First-principles data

Crystal	Symmetry	Functional	Result
AgCrOF2	I4/mcm, tetragonal	r²SCAN+rVV10	largest atomic magnetic moment 2.30 μ_B; net magnetization 0.00 T; E(lowest non-FM order) − E(FM) -108 meV per magnetic atom
GdNiZnGa3	Cmcm, orthorhombic	DFT-r2SCAN	largest atomic magnetic moment 7.09 μ_B; net magnetization 0.00 T; absolute spin polarisation at the Fermi level 0.0 %; E(lowest non-FM order) − E(FM) -11 meV per magnetic atom
NpOsGa	Imma, orthorhombic	DFT-PBE	largest atomic magnetic moment 3.13 μ_B; net magnetization 0.00 T; absolute spin polarisation at the Fermi level 0.0 %; E(lowest non-FM order) − E(FM) -3 meV per magnetic atom
full-Heusler Fe2TaGa	-	DFT-r2SCAN	largest atomic magnetic moment 1.99 μ_B; net magnetization 0.00 T; absolute spin polarisation at the Fermi level 0.0 %; E(lowest non-FM order) − E(FM) -14 meV per magnetic atom